Calculations on perovskite BaZrO₃ with 1 In and 1 Nb both substituting for Zr per 8 formula units (lowest arrangement found, stress-free, space group P-1, pseudocubic axes a ≤ b ≤ c, single domain at 0 K and fixed strain) with PBEsol (remark: not checked against measurements; its symmetry isn't settled) yield a permittivity between fields of ±1 MV/cm (along a) of 74.9, a polarization induced by 1 MV/cm (along a) of 6.54 μC/cm² and an energy density stored at 1 MV/cm (along a) of 3.10 J/cm³.
Calculations on Sn-substituted Ruddlesden-Popper Sr₅Ti₄O₁₃ (2 Sn on Ti sites per 2 f.u.) (lowest arrangement found, stress-free, space group Cc, the ideal Ruddlesden-Popper cell's axes a ≤ b, single domain at 0 K and fixed strain) with LDA (remark: the same calculation in r2SCAN+rVV10 missed its lab check; functionals disagree on whether it's polar; the cell is polar, so this may be a frozen ferroelectric's response) yield a permittivity between fields of ±1 MV/cm (along b) of 117, a polarization induced by 1 MV/cm (along b, in the stiffer sense) of 8.73 μC/cm², an energy density stored at 1 MV/cm (along b, in the stiffer sense) of 3.88 J/cm³, a polarization induced by 1 MV/cm (along b, in the softer sense) of 11.84 μC/cm² and an energy density stored at 1 MV/cm (along b, in the softer sense) of 4.86 J/cm³.
With r²SCAN+rVV10 with PBEsol's Born charges and ε∞, we obtain for perovskite BaZrO3 with 2 Y for Zr and 1 O vacancy in 8 formula units (lowest arrangement found, stress-free, space group Pmm2, pseudocubic axes a ≤ b ≤ c, single domain at 0 K and fixed strain) (remark: not checked against measurements; the cell is polar, so this may be a frozen ferroelectric's response) a permittivity between fields of ±1 MV/cm (along a) of 44.0, a polarization induced by 1 MV/cm (along a) of 3.80 μC/cm² and an energy density stored at 1 MV/cm (along a) of 1.90 J/cm³.
With r²SCAN+rVV10 with PBEsol's Born charges and ε∞, we obtain for perovskite BaTiO₃:Nd,Al (1 Nd_Ba + 1 Al_Ti per 8 f.u.) (one quasi-random cell, stress-free, space group R3m, pseudocubic axes a ≤ b ≤ c, single domain at 0 K and fixed strain) (remark: this method missed its lab check; seems to include a switch that may be irreversible; the cell is polar, so this may be a frozen ferroelectric's response) a permittivity between fields of ±1 MV/cm (along c) of 221, a polarization induced by 1 MV/cm (along c, in the stiffer sense) of 6.02 μC/cm², an energy density stored at 1 MV/cm (along c, in the stiffer sense) of 2.85 J/cm³, a polarization induced by 1 MV/cm (along c, in the softer sense) of 32.88 μC/cm² and an energy density stored at 1 MV/cm (along c, in the softer sense) of 8.46 J/cm³.
With LDA, we obtain for rock-salt-structured MgO with Mg-site Zn substitution (2 in 16 f.u.) (one quasi-random cell, stress-free, space group Fmmm, pseudocubic axes a ≤ b ≤ c, single domain at 0 K and fixed strain) (remark: not checked against measurements; r2SCAN+rVV10 misses the rise in permittivity seen in real (Be,Mg)O films) a permittivity between fields of ±1 MV/cm (along c) of 10.6, a polarization induced by 1 MV/cm (along c) of 0.85 μC/cm² and an energy density stored at 1 MV/cm (along c) of 0.42 J/cm³.
With PBEsol, we obtain for rutile TiO2 with 1 Bi for Ti and 1 F for O in 16 formula units (lowest arrangement found, stress-free, space group P1, the ideal rutile cell's axes a ≤ b, single domain at 0 K and fixed strain) (remark: the same calculation in r2SCAN+rVV10 missed its lab check; the rutile cell can't hold a distortion that may lower it; functionals disagree on whether it's polar; the cell is polar, so this may be a frozen ferroelectric's response; undoped rutile TiO2 comes out much too soft) a permittivity between fields of ±1 MV/cm (along c) of 271, a polarization induced by 1 MV/cm (along c, in the stiffer sense) of 20.37 μC/cm², an energy density stored at 1 MV/cm (along c, in the stiffer sense) of 9.54 J/cm³, a polarization induced by 1 MV/cm (along c, in the softer sense) of 27.48 μC/cm² and an energy density stored at 1 MV/cm (along c, in the softer sense) of 11.05 J/cm³.
With LDA, we obtain for a SrTiO₃/SrZrO₃ superlattice (perovskite structure, (001) orientation) (2 and 2 cation planes in turn, stress-free, space group Pmc21, pseudocubic axes a ≤ b, single domain at 0 K and fixed strain) (remark: the same calculation in r2SCAN+rVV10 missed its lab check; the cell is polar, so this may be a frozen ferroelectric's response; omits the quantum motion that keeps real SrTiO3 non-polar) a permittivity between fields of ±1 MV/cm (normal to the layers) of 53.3, a polarization induced by 1 MV/cm (normal to the layers) of 4.63 μC/cm² and an energy density stored at 1 MV/cm (normal to the layers) of 2.31 J/cm³.
With PBEsol, we obtain for anatase-phase TiO₂ with 1 Ti replaced by In and 1 O replaced by F in a cell of 16 formula units (lowest arrangement found, stress-free, space group Pmm2, the ideal anatase cell's axes a ≤ b, single domain at 0 K and fixed strain) (remark: the same calculation in r2SCAN+rVV10 missed its lab check; the cell is polar, so this may be a frozen ferroelectric's response) a permittivity between fields of ±1 MV/cm (along b) of 80.4, a polarization induced by 1 MV/cm (along b) of 7.03 μC/cm² and an energy density stored at 1 MV/cm (along b) of 3.02 J/cm³.